Simulation summary

DFT-r2SCAN predicts that IrFeBaAs2 [I-4m2, no. 119] has an energy of formation of -0.7 eV per atom.
r2SCAN+rVV10 gives Pu3LiCl8 [R-3m, no. 166] an energy of formation of -2.4 eV per atom.
DFT-r2SCAN gives GaZn3Mg4 [R-3m, no. 166] an energy of formation of -0.1 eV per atom.
r2SCAN+rVV10 predicts that LiAlTeSe [Cc] has an energy of formation of -1.0 eV per atom.
r2SCAN+rVV10 gives Cs3SbCl7 [P4/mbm] an energy of formation of -1.8 eV per atom.
DFT-r2SCAN predicts that LiPuH2F6 [P21/c, no. 14] has an energy of formation of -2.9 eV per atom.
r2SCAN+rVV10 predicts that BiZr2Ca2Sb [P4mm, no. 99] has an energy of formation of -0.8 eV per atom.
r2SCAN+rVV10 predicts that Mg3Rb4Br10 [I4/mmm, no. 139] has an energy of formation of -1.9 eV per atom.
DFT-r2SCAN gives RhNi3Ti4 [R-3m, no. 166] an energy of formation of -0.5 eV per atom.
r2SCAN+rVV10 predicts that KNaGa2Cl8 [R-3] has an energy of formation of -1.7 eV per atom.
DFT-r2SCAN gives Zn2ScO6P [C2/c, no. 15] an energy of formation of -2.5 eV per atom.
DFT-r2SCAN predicts that Y6NiS5 [C2/m] has an energy of formation of -2.0 eV per atom.